Interstitial Mn in GaAlSb2 [P-4m2] (an ordered alloy) was studied in r2SCAN+rVV10 with HSE06 band edges (remark: a lower state may be missing), where its zero-phonon energy for electron capture at a centre of charge +2 equals 0.59 eV, its Franck–Condon shift for electron capture at charge +2 equals 0.09 eV, its average phonon energy for electron capture in charge state +2 equals 21 meV, its lower-bound estimate of the Huang–Rhys parameter S for electron trapping in charge state +2 equals 4.3, its classical electron capture barrier for charge state +2 equals 0.69 eV and its emission linewidth at room temperature for electron capture by the +2 charge state equals 0.17 eV.

Fe substituting for Ta (Fe_Ta) in B-Ta₂O₅ was studied in HSE06 (remark: this method missed its lab check on levels), where its zero-phonon energy for electron capture at a centre of charge -1 equals 3.61 eV, its Franck–Condon shift for electron capture at charge -1 equals 1.58 eV, its average phonon energy for electron capture in charge state -1 equals 51 meV, its lower-bound estimate of the Huang–Rhys parameter S for electron trapping in charge state -1 equals 31.4, its classical electron capture barrier for charge state -1 equals 0.65 eV and its E_em (radiative e⁻ capture, initial charge -1) equals 2.03 eV.